Simulation summary

A P–O defect pair (P(Si)–O(i)) in 4H-CSi (4H polytype, charge -1, Cs symmetry, local vibrational mode: the 2nd highest of 5, mostly of atoms other than the defect's O and P, in a phonon gap) was studied in r²SCAN (remark: its lab check passed, but had no case like this), where its isotope shift of the harmonic wavenumber (¹⁸O in place of ¹⁶O at the defect's O) equals -1.9 cm-1 and its isotope shift of the harmonic wavenumber (¹³C in place of ¹²C at a nearby C) equals -6.3 cm-1.
An Al–B defect pair (Al(Mg)–B(Mg)) in MgO (charge +2, Cs symmetry, local vibrational mode: the 4th highest of 4) was studied in r²SCAN (remark: its lab check passed, but had no case like this), where its isotope shift of the harmonic wavenumber (¹⁰B in place of ¹¹B at the defect's B) equals 20.6 cm-1.
A F–F defect pair (F(i)–F(i)) in GaN (charge -1, Cs symmetry, local vibrational mode: the highest of 4 found about its light atoms, in a phonon gap) was studied in r²SCAN (remark: its lab check passed, but had no case like this), where its isotope shift of the harmonic wavenumber (¹⁵N in place of ¹⁴N at an N 2.29 Å from the defect's F) equals -8.8 cm-1.
An Al–Si defect pair (Al(La)–Si(La)) in hexagonal La2O3 (charge -1, C1 symmetry, local vibrational mode: the highest of 7, mainly a stretch of O-Al) was studied in r²SCAN (remark: its lab check passed, but had no case like this; the structure may be metastable in r2SCAN), where its isotope shift of the harmonic wavenumber (³⁰Si in place of ²⁸Si at the defect's Si) equals -0.9 cm-1 and its isotope shift of the harmonic wavenumber (¹⁸O in place of ¹⁶O at an O 1.77 Å from the defect's Al) equals -11.8 cm-1.
Within r²SCAN, Mg on Zn's site next to Si on Zn's site in wurtzite ZnO (space group P63mc) (charge +2, Cs symmetry, local vibrational mode: the 8th highest of 9 found about its light atoms, in a phonon gap) (remark: its lab check passed, but had no case like this; further local modes may be missing) is found to have an isotope shift of the harmonic wavenumber (²⁶Mg in place of ²⁴Mg at the defect's Mg) of -4.7 cm-1.
A Ti–H defect pair (Ti(Hf)–H(i)) in HfO2 (space group Pca21, orthorhombic) (charge 0, C1 symmetry, local vibrational mode: the 2nd highest of 3, a bend or wag of H across its bond to O) was studied in r²SCAN, where its isotope shift of the harmonic wavenumber (¹⁸O in place of ¹⁶O at an O 0.97 Å from the defect's H) equals -1.1 cm-1.
A Zr–H defect pair (Zr(Al)–H(i)) in AlN (charge -1, Cs symmetry, local vibrational mode: the 2nd highest of 3) was studied in r²SCAN, where its isotope shift of the harmonic wavenumber (D in place of the defect's H) equals -429.1 cm-1 and its harmonic H/D wavenumber ratio (D in place of the defect's H) equals 1.390.